DFT results

Mn3Ge (space group I4/mmm) was studied in hybrid DFT (HSE06), where its net magnetic moment μ equals 0.30 μB per atom. As measured, it has a saturation moment per atom of 0.23 μB (D0_22, 298 K, composition Mn3.4Ge). Within hybrid DFT (HSE06), KCo2S2 (space group I4/mmm) is found to have a net magnetic moment μ of 1.00 μB per atom. Rb4RuO4 (space group C2/m) (on the lattice of Cs4RuO4) was studied in hybrid DFT (HSE06), where its net magnetic moment μ equals 0.22 μB per atom. MgMnCoPt (space group P-42m) (+1% biaxial strain in the (100) plane) was studied in DFT (PBEsol), where its net magnetic moment μ equals 1.05 μB per atom.